compound	space group	system	functional	unit-cell parameter a [Å]	average distance from the dopant site to its 5 nearest neighbors [Å]	ΔV<sub>atom</sub>/V<sub>atom</sub> [%]
Ir<sub>7</sub>Sc<sub>4</sub>Si<sub>6</sub>	Im-3m	aluminum atom occupying a silicon lattice site (Al<sub>Si</sub>), substitution level 1/12	DFT (PBE)	8.077	2.595	0.467